Computed values

- Ru(0001), with a quarter layer of O in hcp hollows (2×2), surface Ru atom (bonded to 9 Ru, and to Mo of the adsorbate; 1.2 Å below the adsorbate-free surface's top heavy atom) beside reacted Mo(C6H6)2 (split into C6H6Mo (on O and Ru) and C6H6 (with no bond to the surface)), coverage 0.99 per nm²: r²SCAN+rVV10 (remark: other products may be lower) shortest bond length Ru-Ru 2.57 Å, longest bond length Ru-Ru 2.81 Å, bond length Ru-Mo (to the adsorbate) 2.52 Å